First-principles data

InB5P6 (space group No. 8)
functional: PBEsol
remark: doubtful: it includes the strain energy of another functional's geometry
ΔHf: -0.1 eV per atom